First-principles data

BaHfN$_2$O$_8$ (P-3) was studied in HSE06 hybrid DFT, where its computed E$_g$^dir equals 6.074 eV and its hole effective mass m$_h$* harmonically averaged over directions equals 1.820 mₑ.

Within PBEsol+D3(BJ), Ga6Te2Se3S (P3m1) is found to have a computed E$_g$^dir of 0.388 eV.